{"formula": "AuGeAs", "sg": "R3m", "xc": "HSE06", "calculated smallest valence-to-conduction band gap at the same k-point [eV]": 1.972, "harmonic average of the effective mass of holes over crystal directions [mₑ]": 0.219}
{"formula": "Ti3NbPdPt", "sg": "I4/mmm", "xc": "GAM", "volume per atom [A^3/atom]": 16.5}
{"formula": "NbGa", "sg": "Cmcm", "xc": "LDA", "volume per atom [A^3/atom]": 15.9}
{"formula": "BaCa2S3", "sg": "Immm", "xc": "PBEsol", "harmonic average of the effective mass of holes over crystal directions [mₑ]": 0.691}
{"formula": "SrGa2O4", "sg": "P21", "xc": "HSE06", "formation enthalpy [eV atom⁻¹]": -2.32}
{"formula": "CaAu5", "sg": "F-43m", "xc": "TPSS", "remark": "doubtful: it includes the strain energy of another functional's geometry", "formation enthalpy [eV atom⁻¹]": -0.38}
{"formula": "Ta5In3", "sg": "Cmmm", "xc": "HSE06", "lowest zone-center optical phonon frequency (negative if imaginary) [cm-1]": 88.72}
{"formula": "YCu2As2", "sg": "P-3m1", "xc": "PBEsol", "mean density of states in a window of roughly ±0.2 eV centred on E_F [states/eV per atom]": 0.433, "elastic tensor component C11 [GPa]": 164.6, "elastic tensor component C12 [GPa]": 62.98, "elastic tensor component C13 [GPa]": 78.92, "elastic tensor component C33 [GPa]": 139.0, "elastic tensor component C44 [GPa]": -3.51}